Computed values

Formula & Space group & Functional & Result \\
\hline
KNb5O13 & Pbcm & r2SCAN shifted to the HSE06 gap & long-wavelength refractive index 2.18; ε_∞ 4.75; n(589 nm) 2.26; long-wavelength birefringence 0.041; birefringence (λ = 589 nm) 0.048; ν_d 21 \\
LiMgWF6 & P-31c & r2SCAN+U & theoretical bandgap 4.2 eV \\
Sc2Fe2CP2 & C2/m & r2SCAN meta-GGA & V_zz(C) -2.83 ×10²¹ V/m²; EFG asymmetry parameter η at the C site 0.33; V_zz(P) 6.25 ×10²¹ V/m²; EFG asymmetry parameter η at the P site 0.17 \\
TiV4W2 & P1 & r2SCAN meta-GGA & formation enthalpy 0.0 eV atom⁻¹ \\
NiAsTe & Pmn21 & r2SCAN meta-GGA & CIELAB lightness L* 80; color coordinate a* 0.00; b* coordinate in CIELAB colour space 0.00; CIE 1976 a,b chroma 0.00 \\
Mg2RhAl3 & R-3m & r2SCAN meta-GGA & minimum rhodium–aluminum bond distance d_min 2.57 Å; minimum magnesium–aluminum bond distance d_min 2.97 Å \\
Ba2ZnF6 & P21/c & r2SCAN meta-GGA & magnitude of the Zn quadrupole coupling constant 8.38 MHz; highest Zn NQR frequency 2.39 MHz \\
RaSr2Y6O12 & P-6 & r2SCAN meta-GGA & r2SCAN gap without SOC 3.61 eV \\
BaHgIn3 & I4mm & r2SCAN meta-GGA & Drude plasma energy ħΩ_p 5.03 eV; Fermi-surface rms average of v_F 8.77 ×10⁵ m/s; ρ_0λ product 17.8 ×10⁻¹⁶ Ω m²; minimum plasma frequency 3.95 eV; ω_p,max 5.49 eV; resistivity scaling figure of merit ρλ for the best axis 15.0 ×10⁻¹⁶ Ω m² \\
Li3SbSe4 & I-42m & r2SCAN+rVV10 & per-atom electron population of the occupied Sb(5s) states 1.4; Sb 5s-band center vs. VBM (occupied states) -9.85 eV; per-atom electron population of the occupied Sb(5p) states 2.6; per-atom electron population of the occupied Se(4p) states 4.8; Se 4p-band center vs. VBM (occupied states) -1.41 eV \\
Nb2BAs & P63/mmc & r2SCAN meta-GGA & avg. Bader vol. (Nb) 13.2 Å³; avg. Bader vol. (B) 12.9 Å³; avg. Bader vol. (As) 20.3 Å³ \\
ErPN2 & P21/m & r2SCAN meta-GGA & avg. Bader vol. (Er) 13.6 Å³; avg. Bader vol. (P) 8.9 Å³; avg. Bader vol. (N) 17.0 Å³ \\